Calculated properties

3C-SiC (space group F-43m), Mg on Si's site, 3C polytype, charge +1, spin 3/2, about Td symmetry, nucleus: C with 4 Si at 1.88 to 1.89 Å, 5.97 Å from the atom with the most spin, mean of 12 alike / r2SCAN on HSE06 geometries (remark: in a test radical the isotropic part was over 25% off the all-electron value) / isotropic ¹³C hyperfine coupling a: 0.87 MHz / axial ¹³C hyperfine coupling b (A∥ = a + 2b): 0.51 MHz
Si(100)-(2×1), with one Br on each dimer atom, etch step (*Si)2SiBr2 + H2O(g) → (*Si)SiBr2(OH) + *SiH (H2O breaking the Si-Si back bond; once the site has reacted with 1 Br2), 1.18 nm² cell / r2SCAN+rVV10 (remark: includes the strain of a crowded layer; one ligand starts as a bridge to another atom; other bonds change too) / zero-point correction to the activation barrier (from the adsorbed state): 0.01 eV / zero-point correction to the transition-state energy (relative to the separated reactants): 0.06 eV / zero-point correction to the reaction energy (from the separated reactants to the product): 0.04 eV
hydroxylated monoclinic ZrO2(-111), with 4.5 bridging OH per nm², C atom (bonded to 3 H and In, and to Zr of the surface) of intact adsorbed InMe3, coverage 0.75 per nm² / HSE06 ΔSCF on r2SCAN+rVV10 geometries (remark: not checked against measurements; a bond of the surface opens) / core-level C 1s binding-energy shift (relative to C bonded to 3 H and In in gaseous InMe3): -1.24 eV
alpha-cristobalite SiO₂ (101) surface, single silanol coverage 4.9 /nm², reaction CoCp(CO)2 → Co(C5H5)(CO)* + CO (neutral ligand's displacement), 1.63 nm² cell / transition-state theory on HSE06-D3(BJ)//r2SCAN+rVV10 (remark: not checked against measurements; the products lie above the transition state) / log10 of the rate constant of crossing the barrier in s⁻¹ (from the adsorbed state, 300 °C): -2.0 / log10 of the rate constant of crossing the barrier in s⁻¹ (from the adsorbed state, 400 °C): 0.3